Relaxed structures from a DFT study of P on In's site next to a vacancy of In in InP (F-43m)

They can include metastable forms, forms that only their symmetry keeps from distorting, and reference structures, such as a clean host or a free molecule. Many lattices were held, and may come from another functional. Learned potentials proposed many of the starting structures, and made any amorphous part.

A supercell with the defect (30 In and 33 P atoms, charge -1), relaxed in r2SCAN:
63
Lattice="0 0 11.8134 0 11.8135 0 -11.8135 0 0" pbc="T T T"
P -0.022 5.85 0.023
In -2.93 8.837 0.043
P -10.513 7.204 1.307
P -7.362 4.459 1.442
P -1.37 4.59 1.363
P -7.437 10.289 1.429
P -10.323 1.488 1.458
P -4.405 1.508 1.455
P -4.454 7.387 1.468
P -1.466 10.355 1.476
In -11.754 2.991 2.938
In -5.915 2.967 2.938
In -8.881 5.85 2.937
In -0.047 8.825 2.938
In -5.938 8.873 2.946
In -8.865 11.789 2.942
In -2.963 0.016 2.956
In -2.953 5.98 2.956
P -7.383 1.464 4.411
P -1.454 1.501 4.409
P -4.408 4.443 4.404
P -7.415 7.381 4.409
P -10.326 10.284 4.426
P -4.426 10.331 4.432
P -10.328 4.424 4.465
P -1.455 7.369 4.474
In -11.784 0.004 5.934
In -2.949 2.966 5.902
In -2.949 8.863 5.936
In -5.914 11.811 5.913
In -8.759 3.009 5.963
In -5.973 5.835 5.961
In -11.695 6 5.998
In -8.927 8.764 6
P -4.419 1.476 7.387
P -10.338 1.553 7.426
P -1.455 4.458 7.36
P -4.419 7.382 7.416
P -7.383 10.325 7.387
P -1.422 10.275 7.443
P -7.536 4.583 7.495
P -10.087 7.146 7.576
In -5.984 3.037 8.74
In -11.623 8.717 8.799
In -2.937 11.799 8.847
In -8.858 0.019 8.851
In 0.001 3.085 8.944
In -2.936 5.862 8.881
In -5.976 8.796 8.934
P -7.54 7.206 10.122
P -1.458 1.487 10.327
P -7.425 1.562 10.325
P -4.477 4.446 10.322
P -10.334 10.328 10.33
P -4.405 10.313 10.339
P -10.491 4.798 10.467
P -1.295 7.206 10.523
In -8.809 8.738 11.638
In -2.954 2.998 11.734
In -5.991 6.023 11.712
In -11.796 0.005 11.795
In -5.941 0.021 11.788
In -8.951 3.088 11.79

A supercell with the defect (30 In and 33 P atoms, charge -1), relaxed in HSE06:
63
Lattice="0 0 11.8134 0 11.8135 0 -11.8135 0 0" pbc="T T T"
P -0.026 5.849 0.028
In -2.929 8.837 0.047
P -10.521 7.202 1.307
P -7.365 4.459 1.443
P -1.367 4.592 1.361
P -7.435 10.29 1.43
P -10.324 1.486 1.459
P -4.406 1.509 1.456
P -4.454 7.389 1.469
P -1.467 10.358 1.476
In -11.751 2.989 2.939
In -5.915 2.969 2.938
In -8.882 5.849 2.938
In -0.051 8.828 2.939
In -5.938 8.872 2.948
In -8.864 11.788 2.942
In -2.963 0.017 2.959
In -2.951 5.982 2.955
P -7.383 1.464 4.409
P -1.454 1.502 4.409
P -4.404 4.443 4.399
P -7.415 7.38 4.407
P -10.328 10.285 4.423
P -4.426 10.331 4.433
P -10.33 4.425 4.464
P -1.458 7.372 4.473
In -11.784 0.003 5.933
In -2.949 2.966 5.902
In -2.95 8.862 5.94
In -5.916 11.811 5.914
In -8.757 3.007 5.961
In -5.963 5.837 5.956
In -11.699 6 5.995
In -8.926 8.765 5.996
P -4.417 1.475 7.385
P -10.339 1.553 7.424
P -1.455 4.458 7.361
P -4.417 7.381 7.42
P -7.385 10.325 7.387
P -1.423 10.278 7.442
P -7.522 4.578 7.482
P -10.096 7.156 7.567
In -5.982 3.035 8.74
In -11.621 8.723 8.799
In -2.939 11.798 8.848
In -8.857 0.023 8.851
In -0.003 3.081 8.943
In -2.936 5.859 8.884
In -5.975 8.797 8.936
P -7.536 7.213 10.128
P -1.461 1.486 10.327
P -7.424 1.561 10.327
P -4.477 4.445 10.324
P -10.333 10.33 10.33
P -4.404 10.312 10.34
P -10.496 4.785 10.471
P -1.295 7.206 10.527
In -8.809 8.742 11.64
In -2.955 2.995 11.733
In -5.99 6.022 11.715
In -11.796 0.005 11.794
In -5.938 0.02 11.788
In -8.951 3.084 11.794

A supercell with the defect (30 In and 33 P atoms, charge -1), relaxed in PBEsol:
63
Lattice="0 0 11.8134 0 11.8135 0 -11.8135 0 0" pbc="T T T"
P -0.028 5.853 0.025
In -2.929 8.837 0.043
P -10.51 7.208 1.308
P -7.364 4.462 1.435
P -1.377 4.583 1.368
P -7.437 10.285 1.425
P -10.321 1.487 1.46
P -4.408 1.507 1.453
P -4.459 7.387 1.463
P -1.465 10.355 1.477
In -11.755 2.992 2.939
In -5.917 2.968 2.933
In -8.884 5.849 2.934
In -0.048 8.821 2.94
In -5.936 8.874 2.945
In -8.866 11.781 2.945
In -2.963 0.016 2.958
In -2.952 5.98 2.957
P -7.383 1.463 4.41
P -1.453 1.498 4.412
P -4.41 4.441 4.405
P -7.414 7.38 4.406
P -10.32 10.27 4.436
P -4.424 10.329 4.434
P -10.327 4.425 4.47
P -1.446 7.361 4.486
In -2.947 2.967 5.903
In -2.944 8.859 5.939
In -11.779 11.812 5.935
In -5.913 11.811 5.913
In -8.755 3.008 5.962
In -5.969 5.834 5.955
In -11.675 6.004 6.015
In -8.921 8.75 6.01
P -4.425 1.484 7.388
P -10.336 1.556 7.425
P -1.45 4.462 7.36
P -4.421 7.38 7.416
P -7.383 10.325 7.387
P -1.414 10.269 7.448
P -7.563 4.617 7.499
P -10.038 7.112 7.618
In -5.996 3.053 8.729
In -8.856 0.023 8.85
In -11.606 8.709 8.799
In -2.941 11.798 8.843
In 0 3.085 8.948
In -2.933 5.862 8.884
In -5.978 8.795 8.933
P -7.572 7.195 10.086
P -1.462 1.487 10.327
P -7.426 1.57 10.32
P -4.489 4.453 10.319
P -10.333 10.333 10.329
P -4.41 10.312 10.337
P -10.483 4.818 10.448
P -1.294 7.213 10.517
In -8.811 8.736 11.633
In -2.961 3.002 11.731
In -6.006 6.037 11.7
In -11.797 0.008 11.797
In -5.944 0.023 11.785
In -8.959 3.09 11.785

A supercell with the defect (30 In and 33 P atoms, charge -1), relaxed in RPBE:
63
Lattice="0 0 11.8134 0 11.8135 0 -11.8135 0 0" pbc="T T T"
P -0.02 5.857 0.016
In -2.928 8.837 0.04
P -10.514 7.209 1.303
P -7.363 4.463 1.433
P -1.368 4.589 1.357
P -7.441 10.281 1.421
P -10.319 1.493 1.453
P -4.407 1.507 1.451
P -4.462 7.384 1.46
P -1.465 10.357 1.477
In -11.756 2.995 2.936
In -5.917 2.969 2.932
In -8.884 5.856 2.931
In -0.045 8.822 2.938
In -5.937 8.874 2.947
In -8.868 11.783 2.943
In -2.964 0.017 2.958
In -2.954 5.978 2.958
P -7.384 1.466 4.413
P -1.452 1.501 4.411
P -4.416 4.443 4.412
P -7.414 7.38 4.41
P -10.32 10.268 4.438
P -4.422 10.328 4.435
P -10.326 4.427 4.468
P -1.439 7.355 4.486
In -11.78 0 5.935
In -2.945 2.969 5.907
In -2.942 8.854 5.936
In -5.913 11.811 5.915
In -8.749 3.02 5.969
In -5.984 5.83 5.974
In -11.659 6.011 6.023
In -8.926 8.743 6.019
P -4.427 1.487 7.392
P -10.335 1.557 7.423
P -1.443 4.464 7.357
P -4.421 7.379 7.417
P -7.382 10.321 7.388
P -1.41 10.263 7.449
P -7.593 4.638 7.534
P -10.016 7.091 7.642
In -6.004 3.06 8.729
In -11.603 8.698 8.796
In -2.941 11.794 8.844
In -8.858 0.018 8.85
In -11.797 3.093 8.947
In -2.931 5.863 8.883
In -5.99 8.78 8.94
P -7.596 7.167 10.069
P -1.458 1.491 10.321
P -7.427 1.57 10.321
P -4.488 4.453 10.32
P -10.337 10.329 10.33
P -4.415 10.304 10.336
P -10.466 4.841 10.432
P -1.291 7.212 10.519
In -8.81 8.728 11.628
In -2.959 3.002 11.73
In -6.013 6.04 11.693
In -11.799 0.01 11.793
In -5.947 0.022 11.782
In -8.962 3.101 11.771
